DFT results

YCu$_{4}$Si$_{3}$ [P4/mmm], (112)-oriented surface
functional: DFT (r2SCAN)
surface formation energy: 1.41 J m-2

CuHgTe$_{2}$ [I$\bar{4}$2d], (100)-oriented surface
functional: r2SCAN+rVV10
surface formation energy: 0.46 J m-2